DFT results

Compound & Symmetry & Functional & Theoretical band-gap energy [eV] \\
\hline
CoNi2Au6Ga6 & R3 & HSE06 hybrid DFT & 0.00 \\